Q: What does PET-OMAD-S (machine-learned potential) give for Hg5SSe4 (space group #160)?
A: The frequency of the lowest Γ-point optical mode (negative values denote imaginary frequencies) is 15.94 cm^-1.

Q: What does HSE06 hybrid DFT give for Be2HgCdTe4 (space group #156)?
A: The frequency of the lowest Γ-point optical mode (negative values denote imaginary frequencies) is 21.97 cm^-1.

Task: estimate the rVV10 result for V2ZrS2Se4 (space group #12).
Answer: frequency of the lowest Γ-point optical mode (negative values denote imaginary frequencies) 64.58 cm^-1

Q: What does HSE06 hybrid DFT give for Sc4SiGeS2 (space group #119)?
A: The frequency of the lowest Γ-point optical mode (negative values denote imaginary frequencies) is 118.5 cm^-1.

Q: What does SevenNet-l3i5 (machine-learned potential) give for Hf2GeN (space group #194) (-2.4% isotropic strain within the (0001) plane)?
A: The frequency of the lowest Γ-point optical mode (negative values denote imaginary frequencies) is 47.25 cm^-1.

Q: What does SevenNet-l3i5 (machine-learned potential) give for NbCa5O6 (space group #12)?
A: The frequency of the lowest Γ-point optical mode (negative values denote imaginary frequencies) is 135.0 cm^-1.

Q: What does r2SCAN+D3(BJ) give for InCl2Br (space group #12) (+4.5% [010]/[001] shear strain)?
A: The frequency of the lowest Γ-point optical mode (negative values denote imaginary frequencies) is 56.41 cm^-1.

Q: What does HSE12 give for ZnCuAgSiSe4 (space group #82) (+1% isotropic strain within the (100) plane)?
A: The frequency of the lowest Γ-point optical mode (negative values denote imaginary frequencies) is 52.92 cm^-1.

Q: What does vdW-DF3-opt2 give for Zr3Si3N8 (space group #166)?
A: The frequency of the lowest Γ-point optical mode (negative values denote imaginary frequencies) is 118.5 cm^-1.

Task: estimate the DFT (PBEsol) result for wolframite-type ScTaO4 (space group P2/c) (-2% uniaxial strain along [100]).
Answer: frequency of the lowest Γ-point optical mode (negative values denote imaginary frequencies) 113.0 cm^-1, mean high-frequency relative permittivity 5.109 and static refractive index n(0) averaged over directions 2.260

Q: What does PET-OMAD-S (machine-learned potential) give for AuPtRhY (space group #47)?
A: The frequency of the lowest Γ-point optical mode (negative values denote imaginary frequencies) is 109.1 cm^-1.

Task: estimate the HISS result for Sn3AgBa (space group #107).
Answer: frequency of the lowest Γ-point optical mode (negative values denote imaginary frequencies) 55.03 cm^-1

Q: What does r2SCAN meta-GGA give for CaGe4O9 (space group #5)?
A: The frequency of the lowest Γ-point optical mode (negative values denote imaginary frequencies) is 102.0 cm^-1, the mean high-frequency relative permittivity is 3.275 and the static refractive index n(0) averaged over directions is 1.810.

Task: estimate the DFT (PBEsol) result for Al2CO (space group R-3m).
Answer: frequency of the lowest Γ-point optical mode (negative values denote imaginary frequencies) 146.4 cm^-1

Q: What does MACE-MPA-0 (machine-learned potential) give for Zn2Cd4SeS3Te2 (space group #5) (biaxially strained by -4.5% in the (001) plane, cell otherwise fixed)?
A: The frequency of the lowest Γ-point optical mode (negative values denote imaginary frequencies) is 13.19 cm^-1.

Q: What does HSE06 hybrid DFT give for Zn2CoY3 (space group #123)?
A: The frequency of the lowest Γ-point optical mode (negative values denote imaginary frequencies) is 82.74 cm^-1.